DFT results

According to r2SCAN+rVV10, In4Na3CsTe8 [No. 9] has a calculated energy band gap of 1.65 eV.

At the r2SCAN+rVV10 level, InScTe2 [No. 166] shows an average surface energy γ_avg of the Wulff particle of 0.39 J m-2, a percentage area of the main crystallographic form in the equilibrium habit of 41 %, an equilibrium morphology flatness of 1.56, a degree of elongation of the equilibrium particle shape of 1, a sphericity of the Wulff shape of 0.89 and an E_f of a 5 nm nanoparticle of -0.890 eV/atom.

According to r2SCAN, CdNaP [No. 62] has a theoretical density of 4.41 g/cm^3, an energy above the lowest-energy combination of other phases of -96 meV atom⁻¹ and a crystal binding energy relative to isolated atoms of 2.30 eV/atom.

According to a learned potential, on a structure that the potential relaxed and DFT didn't, NiHf9Ge4 [No. 140] has a volume after relaxation with a machine-learning interatomic potential instead of DFT of 18.83 Å³/atom, an energy of formation ΔEf from a machine-learned interatomic potential at the geometry optimized with that potential rather than DFT of -0.587 eV/atom and a MLIP energy above competing phases (MLIP-relaxed structure, no DFT relaxation) of 106 meV atom⁻¹.

At the r2SCAN level, Mg3HfTi5O3N6 [C2/m] shows a bulk modulus K of 237 GPa.

At the r2SCAN level, Cu6CsO8 [No. 12] (remark: the magnetic order is undecided) shows a net magnetization of 0.07 Bohr magnetons per atom.

According to r2SCAN+rVV10, Cs2HfSe3 [Cmcm] has an average surface energy γ_avg of the Wulff particle of 0.33 J m-2, a percentage area of the main crystallographic form in the equilibrium habit of 23 %, an equilibrium morphology flatness of 1.21, a degree of elongation of the equilibrium particle shape of 1.02, a sphericity of the Wulff shape of 0.95 and an E_f of a 5 nm nanoparticle of -1.528 eV/atom.

At the r2SCAN level, AlZn2Au3 [No. 164] shows a net magnetization of 0.00 Bohr magnetons per atom.

At the r2SCAN level, GaZn8Ag12Pd12Sr12 [No. 221] shows a modulus of rigidity (G) of 27 GPa and a modulus of elasticity of 70 GPa.

According to r2SCAN, Ti6TlB11 [R3m] has a V/N of 9.8 Å³/atom.

At the r2SCAN level, Y8O12F2 [No. 12] shows a V/N of 13.2 Å³/atom.

According to r2SCAN, the (110) surface of Ca2CrN3 [P-1] (remark: on (110), nearest to Ca and N) has a NH3 dissociation barrier relative to the adsorbed molecule at the r2SCAN level of 0.18 eV, a transition-state energy ETS for dissociative adsorption of NH3 (r²SCAN) of -0.78 eV and a r2SCAN energy of NH3 fragments coadsorbed on neighboring sites of -1.52 eV.

According to r2SCAN+rVV10, Sn2OF2 [No. 12] has a formation energy of -2.04 eV/atom.

According to r2SCAN+U, Ni13OsO14 [R-3] has a V/N of 9.3 Å³/atom.

At the r2SCAN+rVV10 level, Be5Cd2Te7 [No. 119] shows a formation energy of -0.43 eV/atom.

At the HSE06 level, Mn12AgSe12At [No. 146] shows a net magnetization of 0.00 Bohr magnetons per atom.

At the HSE06 level, BiMg16Zr7O32 [P2/m] shows a calculated Eg (with SOC) of 1.51 eV.

According to r2SCAN, CuGa35N36 [P3m1] has a formation energy of -0.59 eV/atom.

At the r2SCAN level, the (311) surface of Ru2TiGe [Fm-3m] shows a surface formation energy of 2.85 J m-2.

At the r2SCAN level, a Gd8Si4O19(100) slab [No. 4] shows a valence band maximum below the vacuum level of 3.46 eV.

According to r2SCAN+rVV10, Li2SnI4 [R-3m] has a modulus of rigidity (G) of 6 GPa and a modulus of elasticity of 15 GPa.

According to r2SCAN, Cs3AsO [Cm] has a bulk modulus K of 14 GPa.

At the derived from HSE06, and from the study of self-trapping (r2SCAN, with the carrier's self-interaction removed), with any spin-orbit correction level, TaBaSbO6 [No. 149] shows a calculated band gap (including any spin-orbit correction) minus the self-trapped electron level depth of 3.08 eV.

According to HSE06, BeSr4Sb2Te2 [No. 49] has a calculated minimum direct band gap of 0.96 eV.